rev-vdW-DF2 gives the band of the C-H stretch of CH3 bonded to N (the lower in wavenumber of 2 such; 4 modes per cell) at the reacting site after the step O-SiMe3* + Sn(NMe2)4 → O-Sn(NMe2)3* + SiMe3(NMe2) (earlier: SiMe3(NMe2) binds at O-H and loses NMe2 as HNMe2) on α-cristobalite SiO₂(101) with a single-silanol density of 4.9 nm⁻² (1.6 nm² supercell) (remark: not checked against measurements; the product may have lower forms) a surface-normal component of the infrared intensity per cell of 110 km/mol.
ωB97M-V/C-PCM//B3LYP-D4 with no outer waters and a literature proton hydration energy gives the aqueous equilibrium [Cd(SO4)(H2O)5] ⇌ [Cd(SO4)(OH)(H2O)3]⁻ + H2O + H⁺ (ligand, in any protonation state: sulfate) (remark: the same calculation in ωB97M-V/SMD missed its lab check) an acidity constant pK_a at 25 °C of 10.8.
RPBE//rev-vdW-DF2 predicts that the reaction Mo(N(CH3)2)4* → Mo(N(CH3)2)3* + N(CH3)2* on Mo(110) precovered with 5.7 CH3 per nm² (1.75 nm² surface supercell) (remark: any barrier to entering the layer is left out) has a transition-state energy relative to the gas-phase reactant of 4.17 eV.
r2SCAN predicts that C on Si's site with added H near the interface of nitrided SiO2 on 4H-SiC(11-20) (2.3 Å from interface 1, 4H-SiC side) (remark: one site in one model; the passivant doesn't stay bonded at the defect; not checked against measurements) has an E_bind of H (isolated-atom reference, positive = stable against loss of the atom), same charge +1 with and without the atom of 4.37 eV, an E_bind of H (isolated-atom reference, positive = stable against loss of the atom), same charge 0 with and without the atom of 2.56 eV, a BE vs. free H atom (E_F at 4H-SiC VB edge, positive = bound) of 3.88 eV and an energy cost of removing the bound H as a free atom with E_F at mid-gap of 4H-SiC of 2.58 eV.